According to HSE06, Zn on In's site in InGaZnO4 (space group P2/m) (Ga and Zn ordered in rows, charge 0, spin 1/2, on the In site with 6 O at a mean 2.19 Å, about C2h symmetry, nucleus: Zn with 4 O at 1.97 to 2.00 Å, 2.0 Å from the atom with the most spin, mean of 4 alike) (remark: the isotropic part lacks core polarization) has a ⁶⁷Zn A-tensor principal value closest to zero of -7.02 MHz, a ⁶⁷Zn HFC tensor eigenvalue of intermediate magnitude of -10.5 MHz and a ⁶⁷Zn HFC tensor eigenvalue of greatest magnitude of -11.3 MHz.
At the HSE06 on r²SCAN geometries level, an O atom (bonded to 1 In, 1 Ga and 2 Zn; to 1 In, 1 Ga and 1 Zn without the defect; 2.59 Å from the defect) at an O vacancy holding one H (charge -1; as H on metal; the missing O was bonded to 2 Ga and 2 Zn; nearest metals Ga at 1.3 Å, Zn at 1.8 Å, Zn at 2.0 Å, Zn at 3.1 Å and Ga at 3.6 Å) in amorphous multicomponent oxide with In, Ga and Zn cations in a mole ratio of 1:3:6 (remark: such values missed their lab check; a learned potential made the glass; metals trap two of the electrons, and in HSE06 such forms are almost never as stable as charge +1; includes a lasting rearrangement of the glass) shows an electric quadrupole coupling constant C_Q of the O-17 nucleus of -2.86 MHz.
At the HSE06-D3(BJ)//r²SCAN+rVV10 with a ωB97M-V cluster correction level, the etch step (*Ge)2(*GeH)Si(OH) + HF(g) → (*Ge)2(*GeH)SiF + H2O(g) (HF replacing OH) on Si0.5Ge0.5(100), with OH on each dimer's Si and H on its Ge, on alternate sides of the row (at the Si that starts bonded to O at 1.66, Ge at 2.39, Ge at 2.39 and Ge at 2.46 Å, whose 1.66 Å bond breaks, 1.22 nm² cell) (remark: r2SCAN+rVV10 missed its lab check on barriers; one random arrangement of the alloy) shows an intrinsic activation barrier (referenced to the adsorbed reactants) of 1.16 eV, a ΔE_TS vs. isolated reactants of 0.55 eV and a reverse activation energy relative to the adsorbed products of 1.38 eV.
According to optB88-vdW on rev-vdW-DF2 geometries, an ordered monolayer of the thiol C11H22S (R-SH → RS* + H*, R = undec-10-enyl, H* on a surface anion) on pristine anatase TiO2(101) (2.58 molecules per nm², 1 per cell) (remark: not checked against measurements; protons moved, so the layer isn't quite the equation's product) has a grafting energy per molecule from the vapour onto the ungrafted surface (favourable when negative) of -2.04 eV.
According to rev-vdW-DF2, NH2N* → NHN* + H* on Ru(10-11) (remark: not checked against measurements) has a reaction energy at infinite separation of the adsorbed species of -0.73 eV.
According to rev-vdW-DF2, SiClF3 adsorbed at the (011) face of IrSi with Si termination (axis convention b < a < c) has a ΔZPE_ads of 0.02 eV, a q_Bader(ads) of -0.05 e, a Δφ on adsorption at 1.57 nm² per adsorbate of 0.00 eV and a highest-frequency harmonic mode of the adsorbate of 958 cm^-1.
According to TASK on r²SCAN geometries, InAs (F-43m) with Cd on 3.12% of the In sites (5.6×10²⁰ cm⁻³) (periodic array of neutral dopants, at the undoped r2SCAN+rVV10 lattice, no spin-orbit coupling) (remark: not checked against measurements) has a VBM position above E_F in the charged, jellium-compensated undoped cell with the same hole count of 0.187 eV.
At the r²SCAN-D4/SMD//B3LYP-D4 level, the aqueous cleavage of the Si-O bond of SiF3-OSiH3 (a cluster model of SiO2) by water (3 further explicit waters, in pure water, associative path) (remark: this method missed its lab check) shows a free energy of activation ΔG_act (25 °C, max. rise from reactants or any prior minimum) of 28.0 kJ mol⁻¹ and a common logarithm of the transition-state theory (TST) rate per bond per second in pure water at 25 °C of 7.9.